First-principles data

crystal; case; functional; remark; Bader charge of the reacting Ru atom at the transition state [e]; Bader charge of the reacting C atom at the transition state [e]; Bader charge of the reacting H atom at the transition state [e]
bare (0001) face of ruthenium; "reaction Ru(EtCp)(NC4H4) → C11H12NRu* + H* (by C-H scission; Ru(EtCp)(NC4H4) = (ethylcyclopentadienyl)(pyrrolyl)ruthenium) at a full inhibitor layer of aniline (bound by aniline → C6H6N* + ½ H2; 1.9 per nm²), 1.57 nm² cell"; r²SCAN+rVV10; "a spectator ligand has slipped on or left its metal; the inhibitors move aside, over an unknown barrier"; 0.09; -0.25; -0.15